{"formula": "tetragonal MgAs2", "sg": "I4122", "case": "Cr-for-As substitution", "xc": "the study of a defect (r²SCAN, against HSE06's band edges)", "defect's formation energy in mid-gap, under the growth that favours it [eV]": 3.15}
{"formula": "monoclinic YAl3N4", "sg": "Cm", "case": "Co-for-Al substitution", "xc": "the study of a defect (r²SCAN, against HSE06's band edges)", "defect's formation energy in mid-gap, under the growth that favours it [eV]": 1.75}
{"formula": "monoclinic ZrSi2O6", "sg": "C2/c", "case": "N interstitial", "xc": "the study of a defect (r²SCAN, against HSE06's band edges)", "defect's formation energy in mid-gap, under the growth that favours it [eV]": 5.18, "interstitial's formation energy in mid-gap, from its element [eV]": 4.15}
{"formula": "HgBeTe2", "sg": "I-42d", "case": "Tl on Hg's site", "xc": "the study of a defect (r²SCAN+rVV10, against HSE06's band edges)", "defect's formation energy in mid-gap, under the growth that favours it [eV]": 0.96}
{"formula": "tetragonal Bi2OS2", "sg": "P4/nmm", "case": "H interstitial", "xc": "the study of a defect (r²SCAN+rVV10, against HSE06's band edges)", "defect's formation energy in mid-gap, under the growth that favours it [eV]": 0.60}
{"formula": "monoclinic CuGaOS", "sg": "P21/c", "case": "Mg interstitial", "xc": "the study of a defect (r²SCAN, against HSE06's band edges)", "defect's formation energy in mid-gap, under the growth that favours it [eV]": 3.88, "interstitial's formation energy in mid-gap, from its element [eV]": 0.04}
{"formula": "monoclinic Mg2HgTe3", "sg": "Cc", "case": "Ni interstitial", "xc": "the study of a defect (r²SCAN+rVV10, against HSE06's band edges)", "defect's formation energy in mid-gap, under the growth that favours it [eV]": 1.66, "interstitial's formation energy in mid-gap, from its element [eV]": 1.56}
{"formula": "open-framework silicon (Si24)", "sg": "Cmcm", "case": "As at a substitutional site", "xc": "the study of a defect (r²SCAN, against HSE06's band edges)", "defect's formation energy in mid-gap, under the growth that favours it [eV]": 0.33}